DFT results

r2SCAN meta-GGA predicts that MgY₃N (Pmmm, orthorhombic) has a density of states within about 0.2 eV of the Fermi energy of 0.683 states/eV per atom, a direction-averaged Drude plasma frequency of 2.791 eV and a directionally averaged resistivity–mean free path product of 23.98 10⁻¹⁶ Ω m². LAK predicts that BaPd (R-3m) (remark: doubtful) has a density of states within about 0.2 eV of the Fermi energy of 0.518 states/eV per atom and a ⟨v_F⟩ of 2.663 10⁵ m/s. rev-vdW-DF2 gives MgHfSb (P4/nmm, tetragonal) a density of states within about 0.2 eV of the Fermi energy of 0.296 states/eV per atom. HSE06 hybrid DFT predicts that ZrTiPd₂Cu₂In₂ (P-4m2, tetragonal) has a density of states within about 0.2 eV of the Fermi energy of 0.322 states/eV per atom.